DFT results

hexagonal FrVBr3 (No. 194)
functional: r2SCAN+U+rVV10
distance to the next valence band of its spin: 0.00 eV